Calculated properties

r2SCAN with HSE06 band edges predicts that a Cl-for-O substitution in α-silver gallium oxide (remark: further charges may be stable) has a transition level ε(+1/0) measured from the VBM of 1.98 eV and a transition level ε(+1/0) measured down from the CBM of 0.04 eV.
DFT-r2SCAN predicts that a neutral Sn vacancy in antifluorite Mg2Sn (Fm-3m) (Sn-rich) has a defect formation enthalpy ΔH_f of 3.11 eV.
DFT-r2SCAN gives Be in an interstitial position neighboring a Cd-for-Ga substitution in gallium nitride a complex binding energy for Cd_Ga[−1] + Be_i[+2] → (Cd_Ga–Be_i)[+1] (isolated defects minus complex) of 1.36 eV.
DFT-HSE06 gives a Ti-for-Hf substitution neighboring a Sr-for-Hf substitution in ferroelectric orthorhombic hafnium oxide (remark: the host may rearrange around Sr_Hf–Ti_Hf(+1); the host may rearrange around Sr_Hf(+1)) a complex binding energy for Sr_Hf[+1] + Ti_Hf[0] → (Sr_Hf–Ti_Hf)[+1] (isolated defects minus complex) of 0.67 eV.
r2SCAN+rVV10 predicts that the (001) face of ordered CdSnSb0.5P1.5 (#5) (terminated by a half-occupied layer of Sb, with Cd beneath) has a change in distance of the outermost Sb atoms from the slab midplane on relaxation of -0.23 Å.
r2SCAN+rVV10 predicts that the (110) face of Y5AlTe4 (#87) (Te-terminated, with Y and Te beneath) has a surface energy γ of 0.76 J/m^2.
r2SCAN+rVV10 with HSE06 band edges gives a vanadium-for-Ca substitution in CaLaAgTe3 (#11) (in the growth that favours it most) (remark: further charges may be stable) an E_f(q = +2, E_F = E_VBM) of 0.77 eV, an E_f(q = +1, E_F = E_VBM) of 0.35 eV and an E_f(q = 0, E_F = E_VBM) of 0.52 eV.
r2SCAN with HSE06 band edges gives N on O's site in SrGa2O4 (P21/c) (site 4e at 0.45 0.14 0.47) a no. of unpaired electrons for defect charge +3 of 0.00, a no. of unpaired electrons for defect charge +2 of 1, a no. of unpaired electrons for defect charge +1 of 0.00, a no. of unpaired electrons for defect charge 0 of 1 and a no. of unpaired electrons for defect charge -1 of 0.00.
DFT-r2SCAN predicts that a neutral vacancy on the Zn sublattice in zinc rhodium oxide (#227) (Zn-rich) has a formation energy before relaxation of 4.25 eV and a change in net magnetic moment of 2 μB.
r2SCAN with HSE06 band edges predicts that a Mn-for-Sc substitution in SrSc2(SeO3)4 (#2) (site 1e at 0.5 0.5 0) (remark: further charges may be stable) has a PL band width W(300 K) for hole capture by the -1 state of 0.75 eV.
r2SCAN+rVV10 gives the (001) face of Cs2MnSnTe4 (#70) (Cs-terminated, with 2 Te beneath, from the bulk band edges) an E_vac − E_VBM of 4.57 eV.
r2SCAN+rVV10 gives the (100) surface of C10H18Cu2N4O10 (P-1) (ending in H (out of CuH2C) over H (out of HO2), N (out of NH), H (out of NH), 2 O (out of HO2), CuHC (out of CuH2C) and H) a μ_loc (topmost Cu atoms) of 0.64 μB.
DFT-r2SCAN predicts that the (10-1) face of lithiotantite (LiTa3O8) (O-terminated, with 2 O and O beneath) has an E − E_VBM of occupied surface states of 0.66 eV and a scalar surface stress ½ Tr f (positive if tensile) of -1.0 N/m.
r2SCAN+rVV10 predicts that In2Se5 (C2/m) has an electron affinity E_EA of the free-standing monolayer of 4.25 eV, an out-of-plane distance between a layer's outermost nuclei of 3.59 Å, a lattice strain on going from bulk to free-standing monolayer of 0.0 %, a bulk interlayer spacing of 6.26 Å and a d_min (interlayer, atom to atom) of 3.74 Å.
r2SCAN+rVV10 with HSE06 band edges gives a vacancy on the N sublattice in copper(I) dicyanamide (#63) (site 4c at 0 0.28 0.25) a no. of unpaired electrons for defect charge +1 of 0.00, a no. of unpaired electrons for defect charge 0 of 1 and a no. of unpaired electrons for defect charge -1 of 0.00.
DFT-r2SCAN predicts that the (010) surface of BaSr2O3 (Immm) (ending in BaSr2O3 over BaSr2O3) has a change in distance of the outermost Ba atoms from the slab midplane on relaxation of 0.06 Å, a change in distance of the outermost Sr atoms from the slab midplane on relaxation of -0.08 Å and a change in distance of the outermost O atoms from the slab midplane on relaxation of -0.12 Å.
r2SCAN+rVV10 gives a neutral vacancy on the S sublattice in ordered HgSe0.8S0.2 (#160) (S-rich) (remark: ends as Hg on S's site beside a vacancy of Hg) a defect formation enthalpy ΔH_f of 1.24 eV.
r2SCAN+rVV10 with HSE06 band edges gives a Li-for-Mg substitution in ordered Mg0.2Cd0.8Te (#160) a transition level ε(0/−1) measured from the VBM of 0.09 eV and a transition level ε(0/−1) measured down from the CBM of 1.69 eV.
r2SCAN+U predicts that Ti3V2O9 (#15) has a ΔH_f of -3.01 eV/atom.
DFT-r2SCAN predicts that the (11-20) surface of CrGa (R-3m) (ending in 2 Ga over 2 Cr) has a scalar surface stress ½ Tr f (positive if tensile) of 1.8 N/m.
r2SCAN with HSE06 band edges predicts that Ta in an interstitial position in C-type scandium oxide has an emission linewidth at room temperature for electron capture by the +5 charge state of 0.63 eV.
r2SCAN+rVV10 gives a neutral vacancy on the Ge sublattice in hexagonal GST (Ge-rich) a defect formation enthalpy ΔH_f of 0.50 eV.
r2SCAN with HSE06 band edges predicts that a vacancy on the O sublattice in Sr4Cu2O7 (#14) (site 4e at 0.0 0.51 0.77, in equilibrium with the phases into which the crystal would decompose) (remark: further charges may be stable) has an E_f(q = +2, E_F = E_VBM) of 0.16 eV, an E_f(q = +1, E_F = E_VBM) of -0.80 eV and an E_f(q = 0, E_F = E_VBM) of 0.48 eV.
r2SCAN+rVV10 gives the (10-10) face of cadmium sulfide (#186) (CdS-terminated, with CdS beneath) a surface energy γ of 0.85 J/m^2.